First-principles data

ScAl (Pm3̄m), vacancy-mediated tantalum diffusion, Sc sublattice, paired with V_Sc, rich limits at the elemental references or the onset of spontaneous vacancy formation, other compounds not considered; optB86b-vdW on r²SCAN geometries (remark: the same calculation in r2SCAN missed its lab check; diffusion in real samples may be far faster); activation energy of diffusion with equilibrium vacancies (Sc-rich): 2.75 eV; activation energy of diffusion with equilibrium vacancies (Al-rich): 1.79 eV